{"formula": "baddeleyite-type hafnium(IV) oxide", "case": "hafnium-site yttrium adjacent to oxygen-site carbon, charge 0, at a 3-fold site of O, C1 symmetry, atom: the defect's C, with 1 O, 2 Hf and 1 Y as neighbours", "xc": "r2SCAN meta-GGA", "Einstein wavenumber ν̃_E in the stiffest direction with the remaining atoms held fixed [1/cm]": 795, "Einstein wavenumber along the intermediate principal axis (all other atoms fixed) [1/cm]": 568, "lowest vibrational wavenumber from the single-atom partial Hessian (all other atoms frozen) [1/cm]": 371}
{"formula": "diamond cubic elemental silicon", "sg": "Fd-3m", "case": "native silicon interstitial adjacent to germanium on a lattice site, charge 0, Cs symmetry, atom: the defect's Si, with 4 Si and 1 Ge as neighbours", "xc": "PBEsol at r2SCAN's lattice", "Einstein frequency along the stiffest axis (all other atoms fixed, 64-site supercell, single k-point) [1/cm]": 356}
{"formula": "zircon-type hafnium(IV) silicate", "case": "oxygen-site nitrogen, charge 0, Cs symmetry, atom: the defect's N, with 1 Si and 2 Hf as neighbours", "xc": "HSE06 at r2SCAN's lattice", "Einstein wavenumber ν̃_E in the stiffest direction with the remaining atoms held fixed [1/cm]": 892}
{"formula": "bixbyite In2O3", "sg": "Ia-3", "case": "interstitial H next to interstitial O, charge +1, C1 symmetry, atom: the defect's H, with 1 O as neighbours", "xc": "r2SCAN meta-GGA", "Einstein wavenumber ν̃_E in the stiffest direction with the remaining atoms held fixed [1/cm]": 2524, "Einstein wavenumber along the intermediate principal axis (all other atoms fixed) [1/cm]": 1355, "lowest vibrational wavenumber from the single-atom partial Hessian (all other atoms frozen) [1/cm]": 988}
{"formula": "sinoite (disilicon dinitride oxide)", "case": "silicon vacancy defect adjacent to oxygen-site fluorine, charge -3, C1 symmetry, atom: the defect's F, with 1 Si as neighbours", "xc": "RPBE at r2SCAN's lattice", "Einstein wavenumber ν̃_E in the stiffest direction with the remaining atoms held fixed [1/cm]": 696}
{"formula": "4H-carborundum", "case": "oxygen interstitial adjacent to a hydrogen interstitial, 4H polytype, charge +1, Cs symmetry, atom: the defect's H, with 1 C as neighbours", "xc": "r2SCAN meta-GGA", "Einstein wavenumber ν̃_E in the stiffest direction with the remaining atoms held fixed [1/cm]": 2937, "Einstein wavenumber along the intermediate principal axis (all other atoms fixed) [1/cm]": 1485, "lowest vibrational wavenumber from the single-atom partial Hessian (all other atoms frozen) [1/cm]": 1036}
{"formula": "rutile SnO2", "sg": "P42/mnm", "case": "vacancy of O next to interstitial H, charge +1, C2v symmetry, atom: the defect's H, with 3 Sn and 1 O as neighbours", "xc": "r2SCAN meta-GGA", "remark": "the H fills the vacancy", "Einstein wavenumber ν̃_E in the stiffest direction with the remaining atoms held fixed [1/cm]": 1053, "Einstein wavenumber along the intermediate principal axis (all other atoms fixed) [1/cm]": 819, "lowest vibrational wavenumber from the single-atom partial Hessian (all other atoms frozen) [1/cm]": 784}
{"formula": "wurtzite gallium mononitride", "case": "native nitrogen interstitial adjacent to a hydrogen interstitial, charge +1, C1 symmetry, atom: the defect's N, with 1 H, 1 N and 2 Ga as neighbours", "xc": "r2SCAN meta-GGA", "Einstein wavenumber ν̃_E in the stiffest direction with the remaining atoms held fixed [1/cm]": 998, "Einstein wavenumber along the intermediate principal axis (all other atoms fixed) [1/cm]": 892, "lowest vibrational wavenumber from the single-atom partial Hessian (all other atoms frozen) [1/cm]": 594}